First-principles data

r²SCAN+rVV10 run on α-cristobalite SiO2(101), θ(F) = 4.9 nm⁻², ligand transfer F* + TiBr4 → Br* + TiFBr3, which hands Br to a top Si atom (originally bonded to 3 O and 1 F), 1.63 nm² surface cell (remark: not checked against measurements) finished: pre-reaction adsorption energy, negative for a bound state = -0.38 eV, ΔE (separated reactants → separated products) = 0.44 eV, reaction energy with products still adsorbed, relative to the separated reactants = -0.04 eV, desorption energy of the product molecule = 0.48 eV